First-principles data

Calculations on a 3-atom W cluster on Si(100)-(2×1), with one NH2 and one H on each dimer, and every NH2 on the same side of the row (lowest form found, including any reaction with the surface) with r²SCAN+rVV10 (remark: an atom lies within the surface; it reacts with the surface, and a lower structure may well be missing) yield a minimum W-W interatomic distance in the cluster of 2.40 angstrom, a shortest distance to a surface H atom of 1.79 angstrom, a net Hirshfeld spin moment of the cluster of 0.0 μB and a cluster–support adhesion energy, E_adh (gas-phase cluster fixed in the adsorbed geometry as reference, positive for binding) of 10.46 eV.

With r²SCAN, we obtain for Al2O3 [R-3c, rhombohedral] (corundum lattice, sheared along [1-100] on the (11-20) plane, remaining stresses kept at zero) (remark: past the first instability in r2SCAN) a ΔV/V_0 at shear strain γ = 17.5% of 2.0 %, a ΔV/V_0 at shear strain γ = 19.2% of 2.8 % and a ΔV/V_0 at shear strain γ = 21% of 3.6 %.

With r²SCAN, we obtain for C [Fd-3m] (in compression along [100], other stresses relaxed) a separation r(C–C) of the neighboring atoms pulled apart most under compression to 10% strain of 1.509 angstrom, a separation r(C–C) of the neighboring atoms pulled apart most under compression to 12% strain of 1.505 angstrom, a separation r(C–C) of the neighboring atoms pulled apart most under compression to 14% strain of 1.502 angstrom, a separation r(C–C) of the neighboring atoms pulled apart most under compression to 16% strain of 1.500 angstrom, a separation r(C–C) of the neighboring atoms pulled apart most under compression to 18% strain of 1.500 angstrom and a separation r(C–C) of the neighboring atoms pulled apart most under compression to 20% strain of 1.502 angstrom.

With ωB97M-V/SMD//B3LYP-D4 with no outer waters, we obtain for aqueous [Sn(C6H4O2)(OH)2]²⁻ (distorted seesaw, singlet, ligand bound by 2 phenolic O; ligand, in any protonation state: catecholate) a lowest Wiberg bond order from Sn to the ligand's phenolic O of 0.30, a highest Wiberg bond order from Sn to the ligand's phenolic O of 0.46, a smallest Sn–O(hydroxide) Wiberg bond index (WBI) of 0.46 and a largest Wiberg index between tin and any coordinated OH⁻ of 0.54.

Calculations on a free-standing (0001) film of 6 cation layers cut from wurtzite (P63mc) ZnO (2×2 cell, with 2 × (Cl⁻ added on the positive face and H⁺ added on the negative face) per 36 Å² cell) with r²SCAN on r²SCAN+rVV10 geometries (remark: not checked against measurements) yield an E_surf (mean of both faces, relative to the crystal and free HCl at 0 K) of 0.1 J m⁻² and an energy relative to bulk wurtzite (P63mc) and isolated HCl at 0 K of 27.7 meV per cation.

Calculations on CH2* dissociation to CH* + H* at the (321) surface of molybdenum with rev-vdW-DF2 (remark: not checked against measurements) yield a reaction energy for separately adsorbed reactants and products of -0.69 eV.

With r²SCAN, we obtain for a Zn atom (with a share of the trapped electrons; neighbours O at 1.96, 2.02 and 2.13 Å; nearest metal Zn at 2.54 Å; 1.44 Å from the defect) at an O vacancy (charge 0; the missing O was bonded to 1 In and 3 Zn; nearest metals Zn at 1.4 Å, Zn at 1.8 Å, In at 2.0 Å, Zn at 2.5 Å and Zn at 3.1 Å) in amorphous oxide of In and Zn in the atomic ratio 1:3 (remark: not checked against measurements; a learned potential made the glass; the structure isn't a minimum in HSE06; with the core hole its sign may differ) a Zn 1s binding energy shift in the initial-state approximation, relative to the Zn mean in the pristine film of 0.76 eV and an initial-state Zn 1s core-level shift (CLS) from the same atom's binding energy in the pristine structure of 0.42 eV.

Calculations on tricarbonyl(trimethylenemethane)ruthenium adsorbed on a full inhibitor layer of 3-hexyne (bound by hexyne + H* → C6H11*; 2.7 per nm²), less one molecule per cell, on amorphous TiO2 with 4.1 OH/nm² (slab cell with a surface area of 1.46 nm²) with transition-state theory on HSE06-D3(BJ)//r²SCAN+rVV10 (remark: not checked against measurements; one patch of a glass that a learned potential made; with estimated vibrations) yield an E_a(molecular desorption, 250 °C) in the Arrhenius rate law of 0.63 eV, a log10 of the molecular desorption rate constant in s⁻¹ at 150 °C of 10.1, a log10 of the molecular desorption rate constant in s⁻¹ at 250 °C of 11.5 and a log10 of the molecular desorption rate constant in s⁻¹ at 350 °C of 12.5.

Calculations on a vacuum-separated ZrO2 (110) slab containing 5 cation planes and constructed from the non-centrosymmetric orthorhombic structure (space group Pca2_1) (polar axis [001], no adsorbates) with r²SCAN+rVV10 (remark: not checked against measurements; the k-mesh can miss a band edge) yield an IE (higher-E_vac face) of 5.50 eV, an ionization energy (IE) on the side with the lower vacuum energy of 5.38 eV, an electron affinity χ on the side with the higher vacuum level of 1.96 eV, an electron affinity of the surface with the lower vacuum level of 1.83 eV and a theoretical E_gap (counting any surface states) of 3.5 eV.

With r²SCAN+rVV10, we obtain for antipolar Pbca-HfO2 with 18.8% of the host cations replaced by antimony and 4.69% of the oxygen sites left vacant to compensate (fully relaxed Hf26Sb6O61 supercell, one special quasi-random structure) (remark: not checked against measurements; a more distorted form of the stress-free antipolar phase is lower) a shortest pseudocubic lattice parameter of 5.032 angstrom, an intermediate pseudo-cubic cell parameter of 5.119 angstrom and a maximum pseudocubic lattice parameter of 5.269 angstrom.

With CCSD(T)//ωB97X-D3(BJ), we obtain for the gas-phase ion-pair formation e⁻ + AlPhCl2 → AlCl2⁻ + Ph⁺ + e⁻ (remark: not checked against measurements) a thermochemical threshold at 0 K of 9.97 eV.

With G0W0@r²SCAN + r²SCAN relaxation energies, we obtain for a Ru dopant on an Al site (Ru_Al) in YAl3N4 [Cm, monoclinic] (atomically ordered alloy, substitution at the 2a Wyckoff site, 4 neighbouring N atoms, average site–N distance 1.95 Å) (remark: less sure for a partly filled d or f shell; the host's gap may be too narrow; not converged with the cell's size; not checked against measurements) a (2+/+) level relative to the valence band maximum of 1.02 eV and a (+/0) level relative to the valence band maximum of 2.03 eV.

With r²SCAN, we obtain for Ga on Si's site in α-quartz SiO2 [P3221] (net spin 1 μB at charge 0 and 0 μB at charge -1) a ΔQ (0/-1) of 1.12 amu^½ Å and a maximum atomic displacement between charge states 0 and -1 of 0.07 angstrom.

With LC-ωPBE-D3(BJ)/SMD//B3LYP-D4, we obtain for Si–O bond cleavage in Si(OH)3-OPO(OH)2 (a cluster model of phosphosilicate glass) by HF in aqueous solution (plus 3 explicit H2O, etchant conc. 1 M, proceeding associatively on a path other than the lowest found) (remark: this method missed its lab check) an activation free energy at 25 °C (largest rise from the reactants or any earlier minimum) of 43.5 kJ/mol.

Calculations on interstitial H near the interface of Si4O5N2 on Si(001) (8.2 Å into the Si from interface 2, bonded to 2 Si at charge +1, bonded to 1 Si at charge -1) with HISS (remark: one site in one model; shallow levels aren't counted) yield an equilibrium trap charge state with E_F at E_v of Si of 1 e and a most stable charge state for a Fermi level at the Si conduction-band edge of -1 e.

With r²SCAN, we obtain for Mo on the Si site at the (112)[1-10] symmetric tilt grain boundary in C11b MoSi2 (substituting on the most compressed Si site, one antisite atom per 0.82 nm²) (remark: not checked against measurements) an E_seg vs. substitutional solute in bulk MoSi2 (E_seg < 0: segregation favored) of -0.52 eV.

With r²SCAN+rVV10//rev-vdW-DF2, we obtain for CH3* → CH2* + H* on the Al-terminated RuAl(100) surface (remark: the same calculation in rev-vdW-DF2 missed its lab check) an activation energy from the adsorbed reactant of 2.00 eV.

Calculations on the gas-phase dissociation TiH2Cl → TiH2 + Cl with CCSD(T)//ωB97X-D3(BJ) (remark: not checked against measurements) yield a ΔE_diss(0 K) of 4.84 eV.

Calculations on the reaction cyclo[C(CF3)CHC(CF3)OSiHO]* → SiHOC(CF3)(CHC(CF3)(O))* on Cu(111) with r²SCAN+rVV10//rev-vdW-DF2 (remark: not checked against measurements) yield a reaction energy for separately adsorbed reactants and products of 0.85 eV.

With r²SCAN on HSE06 geometries, we obtain for a vacant Y site (Va_Y) in cubic Y2O3 [Ia-3, cubic] (charge +2, spin 3/2, on the Y site with 6 O at a mean 2.28 Å, about C2 symmetry, nucleus: Y with 6 O at 2.22 to 2.32 Å, 2.29 Å from the atom with the most spin, mean of 2 alike) (remark: the state is in doubt; the ground state is unsure; the isotropic part lacks core polarization) an A_iso(⁸⁹Y) of 2.38 MHz and an A_dip(⁸⁹Y) (A∥ = A_iso + 2A_dip) of 0.09 MHz.

With r²SCAN+rVV10, we obtain for polar orthorhombic (Pca21) Hf0.5Zr0.5O2 with Ti on 6.25% of the cation sites (in-plane lattice fixed to the polar phase's (001) plane at 0% biaxial strain, most stable orientation of this phase, one Hf15Zr15Ti2O64 special quasirandom structure) (remark: not checked against measurements) a shortest pseudocubic lattice parameter of 5.019 angstrom, an intermediate pseudo-cubic cell parameter of 5.049 angstrom and a maximum pseudocubic lattice parameter of 5.243 angstrom.

Calculations on the unimolecular decomposition of RuClBr(g) to RuCl(g) and Br(g) with PBE0-D3(BJ)//ωB97X-D3(BJ) (remark: not checked against measurements; includes a large, rough spin-orbit shift) yield a ΔE_diss(0 K) of 3.47 eV.

With DD-PBE0 on r²SCAN geometries, we obtain for an extra Al atom in amorphous AlN (charge +3, Fermi level at mid-gap, mean over cells' lowest sites) (remark: not checked against measurements; a learned potential made the glass) a solution energy relative to a free Al atom of -3.93 eV.

Calculations on a Ga atom (bonded to 4 O at 1.81 to 1.89 Å) in a-InGaZnO (In:Ga:Zn = 1:2:1) (no defects, quench #1) with r²SCAN with semicore states (remark: such values missed their lab check; a learned potential made the glass) yield a ⁷¹Ga quadrupolar coupling constant C_Q of 23.4 MHz.

Calculations on the band of the symmetric N-H stretch of weakly hydrogen-bonded NH2 bonded to Hf and Si (one mode per cell) at the reacting site after the step N-H* + Hf(OMe)4 → N-Hf(OMe)3* + MeOH on β-Si3N4(0001) with 6.0 NH2 and 6.0 NH per nm² (1.5 nm² cell) with r²SCAN+rVV10 (remark: the product may have lower forms) yield a mean bond distance of the stretching bonds of 1.013 angstrom, a Cartesian IFC between the bonded atoms in the bond direction of 41.3 eV/Å² and a hydrogen-bonding distance r(H···N) of 2.30 angstrom.

With PBE0-D3(BJ)//ωB97X-D3(BJ), we obtain for dissociative electron ionisation of an isolated BH3(NH3) molecule into BH3⁺, neutral NH3 and 2 outgoing electrons (remark: not checked against measurements) a thermochemical threshold at 0 K of 13.03 eV.

Calculations on an O atom (bonded to 1 Ga and 3 Zn; 3.70 Å from the defect) at an O vacancy (charge +2; the missing O was bonded to 1 Ga and 2 Zn; nearest metals Zn at 2.1 Å, Ga at 2.5 Å, Zn at 2.5 Å, Ga at 2.6 Å and Ga at 3.7 Å) in amorphous Ga-Zn oxide (Ga:Zn = 1:2) with LAK on r²SCAN geometries (remark: such values missed their lab check; a learned potential made the glass; the sign means little, as η is near 1) yield an oxygen-17 quadrupolar coupling C_Q of -2.17 MHz.

With r²SCAN+rVV10, we obtain for a free-standing (100) film of 8 cation layers cut from tetragonal (P42/nmc) HfO2 (indexed on a 3.6 × 3.6 × 5.2 Å cell, with 1 × (O replaced by 2 F) on each face per 37 Å² cell) (remark: not checked against measurements; it may have no barrier to the lower form; only metastable; the k-mesh can miss a band edge) an IE (higher-E_vac face) of 8.96 eV, an ionization energy (IE) on the side with the lower vacuum energy of 8.33 eV, an electron affinity χ on the side with the higher vacuum level of 4.26 eV, an electron affinity of the surface with the lower vacuum level of 3.63 eV and a theoretical E_gap (counting any surface states) of 4.7 eV.

With r²SCAN, we obtain for an In atom (neighbours O at 2.06, 2.06, 2.21, 2.23 and 2.23 Å; nearest metal Zn at 3.14 Å; 5.02 Å from the defect) at an O vacancy (charge +1; the missing O was bonded to 2 Ga and 1 Zn; nearest metals Ga at 1.6 Å, Ga at 1.8 Å, Zn at 2.0 Å, Zn at 3.1 Å and Ga at 3.7 Å) in amorphous InGaZnO4 of low density (5.24 g/cm³) (remark: not checked against measurements; a learned potential made the glass; this method's Ga and In couplings were 30 to 70% too small in two measured radicals; the isotropic part lacks core polarization; this form is never the stable one in HSE06) an isotropic ¹¹⁵In HFCC of 44.8 MHz, a ¹¹⁵In A-tensor principal value (smallest by absolute value) of 42.2 MHz, an intermediate-magnitude principal value of the ¹¹⁵In hyperfine tensor of 42.7 MHz and a principal value of A(¹¹⁵In) with the largest magnitude of 49.5 MHz.

With scalar-relativistic ωB97M-V, we obtain for an isolated neutral N–Zn atom pair (lowest state found, referenced to the free atoms) (remark: not checked against measurements) an interaction energy at a separation of 0.4 Å of 842.1 eV, an interaction energy at a separation of 0.45 Å of 588.8 eV, an interaction energy at a separation of 0.5 Å of 418.4 eV, an interaction energy at a separation of 0.6 Å of 224.1 eV, an interaction energy at a separation of 0.7 Å of 128.8 eV and an interaction energy at a separation of 0.8 Å of 77.60 eV.

With r²SCAN with semicore states, we obtain for an O atom (bonded to 2 In and 2 Zn at 1.90 to 2.18 Å) in a-InGaZnO (In:Ga:Zn = 3:1:2) (no defects, quench #6) (remark: such values missed their lab check; a learned potential made the glass; the sign means little, as η is near 1) an oxygen-17 quadrupolar coupling C_Q of -2.27 MHz.

Calculations on the vacancy-Mg pair (Va_N–Mg_Ga) in wurtzite GaN [P6_3mc, hexagonal] (charge +1, spin 1/2, about Cs symmetry, nucleus: Ga with 3 N at 1.89 Å, 3.55 Å from the atom with the most spin) with HSE06 (remark: this charge is never the stable one; the isotropic part lacks core polarization) yield a ⁶⁹Ga A-tensor eigenvalue of least magnitude of -28.6 MHz, a ⁶⁹Ga principal hyperfine coupling constant (second largest in magnitude) of -28.7 MHz and a ⁶⁹Ga A-tensor eigenvalue of largest magnitude of 39.8 MHz.